{"compound": "cubic Y2O3", "space_group": "Ia-3", "system": "interstitial H", "method": "r2SCAN with HSE06 band edges", "remark": "a lower state may be missing; the host's gap may be too narrow", "transition level above valence band (+1/-1) [eV]": 3.38, "transition level below conduction band (+1/-1) [eV]": 2.28}
{"compound": "OH-terminated α-cristobalite SiO2(101) bearing 4.9 single Si–OH groups per square nanometer", "system": "surface O atom (bonded to H and Si, and to Hf of the adsorbate; level with the adsorbate-free surface's top heavy atom) beside the adsorbed product of the step Hf-O-H* + SiH(NMe2)3 → Hf-O-SiH(NMe2)2* + HNMe2 (earlier: HfCl4 binds at O-H and loses Cl as HCl, then H2O replaces the grafted group's Cl with OH, releasing HCl (three times)), coverage = 0.61/nm2", "method": "r2SCAN on r2SCAN+rVV10 geometries", "remark": "the product may have lower forms", "Bader charge of O (ground state) [e]": -1.45, "Bader charge of O (with the core hole, counting its charge) [e]": -0.86}
{"compound": "SiH3 adsorbed on Si-terminated tetragonal MoSi2(112)", "method": "rev-vdW-DF2", "shortest bond from adsorbate Si to surface Si [Å]": 2.35, "Si-H bond length within the adsorbate [Å]": 1.50}
{"compound": "CO neutral loss (Fe(C2H4)(CO)3⁻ → Fe(C2H4)(CO)2⁻, gas phase)", "method": "ωB97M-V//ωB97X-D3(BJ)", "remark": "not checked against measurements; spin-contaminated", "dissociation energy at 0 K [eV]": 1.45}
{"compound": "a-Al2O3 with OH coverage of 7.2 nm⁻²", "system": "I atom (in a molecule with no bond to the surface; accepting 2 H bonds from O) of intact adsorbed SiH2I2, coverage = 0.90/nm2", "method": "HSE06 ΔSCF on r2SCAN+rVV10 geometries", "remark": "its lab check passed, but had no case like this; one small patch, and a learned potential made the glass; the surface is metastable, as it has a lower form; partly dissociated, with a bond stretched by over 18%; a bond of the surface opens", "core-level I 3d5/2 binding energy (from the vacuum level of the adsorbate-free surface, calibrated to one measured line) [eV]": 623.66}
{"compound": "gaseous GeClI2", "system": "name: chlorodiiodogermyl radical", "method": "CCSD(T)//ωB97X-D3(BJ)", "remark": "not checked against measurements", "vertical ionization energy [eV]": 8.52, "adiabatic ionization energy [eV]": 7.79, "adiabatic electron affinity [eV]": 3.79}
{"compound": "Rh1 Si1", "space_group": "Pnma, no. 62", "system": "native silicon interstitial", "method": "r2SCAN + transition-state theory with r2SCAN vibrations", "remark": "this method missed its lab check on diffusion in compounds", "log10 of the defect's own diffusion coefficient in cm²/s at 300 °C (along b)": -6.9}
{"compound": "Mo(110) (clean surface)", "system": "reaction MoCp2H2 → MoH(C5H5)2* + H* (MoCp2H2 = bis(cyclopentadienyl)dihydridomolybdenum) at a full inhibitor layer of aniline (bound by aniline → C6H6N* + ½ H2; 2.6 per nm²), supercell area of 1.54 nm²", "method": "r2SCAN+rVV10", "remark": "not checked against measurements; a spectator ligand has slipped on or left its metal; the inhibitors move aside, over an unknown barrier", "reaction energy (from the separated reactants to the adsorbed products) [eV]": 2.05}
{"compound": "gas-phase ion-pair formation e⁻ + IrH(chd) → Ir(chd)⁺ + H⁻ + e⁻", "system": "chd: 1,3-cyclohexadiene", "method": "PBE0-D3(BJ)//ωB97X-D3(BJ)", "remark": "not checked against measurements", "thermochemical threshold energy at 0 K [eV]": 9.14}
{"compound": "ordered Hf0.5Zr0.5O2", "space_group": "Pc, no. 7", "system": "hafnium-site titanium, polar orthorhombic phase, Hf and Zr in alternate (001) planes, charge +1, spin 1/2, about C1 symmetry, nucleus: O with 1 Ti at 1.89 Å, 1 Zr at 2.25 Å and 1 Hf at 2.52 Å, 2.29 Å from the atom with the most spin", "method": "r2SCAN on HSE06 geometries", "remark": "a lower, rearranged state exists; in a test radical the isotropic part was over 25% off the all-electron value", "isotropic ¹⁷O hyperfine coupling a [MHz]": -58.4, "axial ¹⁷O hyperfine coupling b (A∥ = a + 2b) [MHz]": -57.3}
{"compound": "amorphous HfO2 with 6.7×10¹⁴ OH/cm²", "system": "reaction MoCl5 → MoCl4* + Cl*, supercell area of 1.19 nm²", "method": "ωB97M-V//r2SCAN+rVV10", "remark": "not checked against measurements; one patch of a glass that a learned potential made; other bonds change too", "reaction energy (from the separated reactants to the adsorbed products) [eV]": -3.93}
{"compound": "MFM capacitor at V = 0 (film: Pca21 Hf0.5Zr0.5O2 (001), both electrodes: W (110))", "system": "8 cation planes thick, ordered alloy, bcc W strained to fit the film, abrupt single-domain model, polarization counted from cubic fluorite, with Nb in place of all the outermost cations and 1/2 O added for each outermost cation at its top interface, polarized away from the top interface", "method": "RPBE on r2SCAN+rVV10 geometries", "remark": "not checked against measurements", "out-of-plane electric field in the film (negative if it opposes the polarization) [MV/cm]": 0.9}
{"compound": "gaseous AlCl3(PMe3)", "system": "name: trichloro(trimethylphosphine)aluminium", "method": "PBE0-D3(BJ)//ωB97X-D3(BJ)", "remark": "not checked against measurements; the ion is at best metastable", "anion vertical detachment energy (the anion is in loosely held pieces) [eV]": 2.91}
{"compound": "H2PO4⁻-induced splitting of the Si–N bond of the water-solvated silicon nitride cluster SiF3-N(SiH3)2", "system": "with 3 extra explicit water molecules and 1 M etchant, via an associative route other than the lowest route identified", "method": "r2SCAN-D4/SMD//B3LYP-D4", "remark": "this method missed its lab check; ωB97M-V's Si-N barriers are far below those from measured etch rates", "Gibbs energy barrier at 25 °C (largest rise from the reactants or any minimum reached first) [kJ/mol]": 40.3}
{"compound": "amorphous In-Zn mixed oxide with a molar In-to-Zn ratio of 5:1", "system": "In atom (bonded to 6 O at 2.13 to 2.32 Å) (the lower in coupling of 2 such), defect-free, melt-quenched sample 1", "method": "LAK on r2SCAN geometries", "remark": "such values missed their lab check, which had only other elements; a learned potential made the glass", "quadrupole coupling C_Q of ¹¹⁵In [MHz]": -163}
{"compound": "reaction SiCl2I2* → SiCl2I* + I* on Si-terminated ZrSi2(021) (axes c < a < b)", "method": "harmonic transition-state theory on rev-vdW-DF2", "remark": "this method missed its lab check on barriers; the saddle is mainly another motion than the bond's breaking", "log10 of the forward rate constant in s⁻¹ (200 °C)": 11.7, "log10 of the forward rate constant in s⁻¹ (300 °C)": 11.7, "log10 of the forward rate constant in s⁻¹ (400 °C)": 11.7, "log10 of the backward rate constant in s⁻¹ (300 °C, per site at unit coverages)": -3.0, "log10 of the reaction probability per collision from the gas (300 °C)": 0.0}